formula, symmetry, theory, shear modulus [GPa], Young's modulus [GPa]
Pt5GaP, P4/mmm, DFT (r2SCAN), 73, 198
Pb8Sn7IrTe16, No. 8, r²SCAN+rVV10, 21, 53